DFT results

[DFT (PBE)] Li4Sc2TaNbS8 (space group C2/m): calculated band gap = 0.00 eV
[HSE03] monoclinic AlTaO4 (space group C2/m, #12), (001) surface plane, film 12.3 angstroms in thickness: calculated band gap = 5.26 eV
[r2SCAN meta-GGA] Ba3Sr (space group Fm-3m): calculated band gap = 0.00 eV
[DFT (PBEsol)] beta-Zn2V2O7: calculated band gap = 1.89 eV